Computed values

crystal & space group & method & result \\
\hline
ordered CoGa0.5Al0.5 & Fm-3m, cubic & DFT-r2SCAN & calculated band gap 0.00 eV \\
AgLi2 & Pnma, orthorhombic & DFT-r2SCAN & magnetic moment 0.00 μB/atom \\